Computed values

At the rSCAN level, B1 lithium chloride(110) surface (t_film = 5.4 Å) shows an EA of 1.44 eV.

At the DFT-PBEsol level, WCrGe2Si2(010) surface (Amm2) (t_film = 9.1 Å) (remark: doubtful) shows an electronic DOS in a window of about ±0.2 eV centered on the Fermi energy of 0.801 states/eV per atom.